Calculated properties

Task: estimate the r²SCAN+rVV10 result for a substrate-free ZrO2 film 8 cation layers thick, cut parallel to the (201) plane of the antipolar Pbca crystal (Miller indices referred to a 10.1 × 5.3 × 5.1 Å cell, 6 H2O adsorbed per 75 Å² surface cell on each side) (remark: not checked against measurements; some molecules are loosely bound and turn easily; sensitive to the arrangement of H; the k-mesh can miss a band edge).
Answer: electron affinity (from the bulk band edge, mean of both faces) 2.76 eV